DFT results

Calculations on Ni2CoMoO6 in Cmmm, No. 65 with r²SCAN+U yield a volume of 12 Å³/atom.
Calculations on LaGa3O6 in C2/c, No. 15 with r2SCAN yield a volume of 12 Å³/atom.